Calculated properties

formula  method  remark  result
gas-phase reaction FeCp2 + HF → FeCpF + CpH  ωB97M-V//PBE0-D3(BJ)  not checked against measurements; unsure, as CCSD(T) disagrees  reaction enthalpy at 298 K 66.9 kJ/mol; Gibbs energy of reaction at 298 K and 1 bar 35 kJ/mol; Gibbs energy of reaction at 500 K and 1 bar 15 kJ/mol; Gibbs energy of reaction at 700 K and 1 bar -5 kJ/mol
gas-phase reaction NiCp2 + H2O → NiCp(OH) + CpH  r²SCAN-D4//PBE0-D3(BJ)  not checked against measurements  reaction enthalpy at 298 K 100.6 kJ/mol
gas-phase reaction W(CH3)6 → W(CH2)(CH3)4 + CH4  r²SCAN-D4//PBE0-D3(BJ)  not checked against measurements; a species has a lower, rearranged form  reaction enthalpy at 298 K -4.5 kJ/mol
gas-phase oxidative addition of NH3 to Co(CO)3 to form CoH(NH2)(CO)3  PBE0-D3(BJ)//ωB97X-D3(BJ)  the same calculation in ωB97M-V missed its lab check on transition metals' reaction enthalpies; a species has a lower, rearranged form  reaction enthalpy at 298 K 50.7 kJ/mol